aqueous H₂O₂/H₃O⁺ oxidation of the Ge-Si bond in the SiGe model cluster GeH₂(SiH₃)-SiH₃, extra explicit H2O: 3, etchant: 1 M and preassociated, oxidation: single-step | PBE0-D3(BJ)/SMD//B3LYP-D4 (remark: this method missed its lab check) | transition-state Gibbs free energy relative to separated reactants, Ge-O and Si-O formation, Ge-Si and O-O cleavage and 2 H transfers at 25 °C 121.0 kJ/mol